Bi₂HgF₈ (space group #12) by r2SCAN with spin-orbit coupling → r²SCAN spin-splitting energy ΔE at the VBM 0.000 meV, Rashba parameter at the VBM (r2SCAN) 0.00 eV Å, r²SCAN spin-splitting energy ΔE at the CBM 0.000 meV, Rashba parameter at the conduction band minimum (r2SCAN) 0.00 eV Å, valence-band-edge valley splitting calculated with r²SCAN 0.000 meV
CsNaRe2O8 (space group P-3m1) by r2SCAN with spin-orbit coupling → r²SCAN spin-splitting energy ΔE at the VBM 0.000 meV, Rashba parameter at the VBM (r2SCAN) 0.00 eV Å, r²SCAN spin-splitting energy ΔE at the CBM 0.000 meV, Rashba parameter at the conduction band minimum (r2SCAN) 0.00 eV Å, valence-band-edge valley splitting calculated with r²SCAN 0.000 meV
Rb₂PdI₅ (space group #12) by r2SCAN with spin-orbit coupling → r²SCAN spin-splitting energy ΔE at the VBM 0.000 meV, Rashba parameter at the VBM (r2SCAN) 0.00 eV Å, r²SCAN spin-splitting energy ΔE at the CBM 0.000 meV, Rashba parameter at the conduction band minimum (r2SCAN) 0.00 eV Å, valence-band-edge valley splitting calculated with r²SCAN 0.000 meV
PbThF₆ (space group #174) by r2SCAN with spin-orbit coupling → r²SCAN spin-splitting energy ΔE at the VBM 0.000 meV, Rashba parameter at the VBM (r2SCAN) 0.00 eV Å, r²SCAN spin-splitting energy ΔE at the CBM 326 meV, valence-band-edge valley splitting calculated with r²SCAN 0.000 meV
LiCuThSe₃ (space group #63) by r2SCAN with spin-orbit coupling → r²SCAN spin-splitting energy ΔE at the VBM 0.000 meV, Rashba parameter at the VBM (r2SCAN) 0.00 eV Å, r²SCAN spin-splitting energy ΔE at the CBM 0.000 meV, Rashba parameter at the conduction band minimum (r2SCAN) 0.00 eV Å, valence-band-edge valley splitting calculated with r²SCAN 0.000 meV
Zr2TiSe6 (space group P-3m1) by r2SCAN with spin-orbit coupling → r²SCAN spin-splitting energy ΔE at the VBM 0.000 meV, Rashba parameter at the VBM (r2SCAN) 0.00 eV Å, r²SCAN spin-splitting energy ΔE at the CBM 0.000 meV, Rashba parameter at the conduction band minimum (r2SCAN) 0.00 eV Å, valence-band-edge valley splitting calculated with r²SCAN 0.000 meV
BaSrHgSn (space group F-43m) by r2SCAN with spin-orbit coupling → r²SCAN spin-splitting energy ΔE at the VBM 30 meV, r²SCAN spin-splitting energy ΔE at the CBM 119 meV, Rashba parameter at the conduction band minimum (r2SCAN) 2.97 eV Å, fraction of the CBM spin texture along a single axis (r2SCAN) 50 %, r²SCAN-calculated overall uniaxial share of spin polarisation at the conduction band edge 33 %
ordered Ba₀.₅Sr₀.₅HfO₃ (space group #121) by r2SCAN with spin-orbit coupling → r²SCAN spin-splitting energy ΔE at the VBM 0.000 meV, spin-orbit split-off energy Δ_SO of the conduction band in r2SCAN 0.268 eV, r²SCAN spin-splitting energy ΔE at the CBM 1 meV, Rashba parameter at the conduction band minimum (r2SCAN) 0.06 eV Å, valence-band-edge valley splitting calculated with r²SCAN 0.000 meV
Ti3PdPt2Sn3 (space group P3m1) by r2SCAN with spin-orbit coupling → r²SCAN spin-splitting energy ΔE at the VBM 0.000 meV, r²SCAN spin-splitting energy ΔE at the CBM 20 meV, Rashba parameter at the conduction band minimum (r2SCAN) 0.22 eV Å, fraction of the CBM spin texture along a single axis (r2SCAN) 51 %, r²SCAN-calculated overall uniaxial share of spin polarisation at the conduction band edge 33 %
HgPdF4 (space group I4/mcm) by r2SCAN with spin-orbit coupling → r²SCAN spin-splitting energy ΔE at the VBM 0.000 meV, Rashba parameter at the VBM (r2SCAN) 0.00 eV Å, r²SCAN spin-splitting energy ΔE at the CBM 0.000 meV, Rashba parameter at the conduction band minimum (r2SCAN) 0.00 eV Å, valence-band-edge valley splitting calculated with r²SCAN 0.000 meV
LiGeIrO₄ (space group #74) by r2SCAN with spin-orbit coupling → r²SCAN spin-splitting energy ΔE at the VBM 0.000 meV, Rashba parameter at the VBM (r2SCAN) 0.00 eV Å, r²SCAN spin-splitting energy ΔE at the CBM 0.000 meV, Rashba parameter at the conduction band minimum (r2SCAN) 0.00 eV Å, valence-band-edge valley splitting calculated with r²SCAN 0.000 meV
CaMgSi (space group #62) by r2SCAN with spin-orbit coupling → r²SCAN spin-splitting energy ΔE at the VBM 0.000 meV, Rashba parameter at the VBM (r2SCAN) 0.00 eV Å, r²SCAN spin-splitting energy ΔE at the CBM 0.000 meV, Rashba parameter at the conduction band minimum (r2SCAN) 0.00 eV Å, valence-band-edge valley splitting calculated with r²SCAN 0.000 meV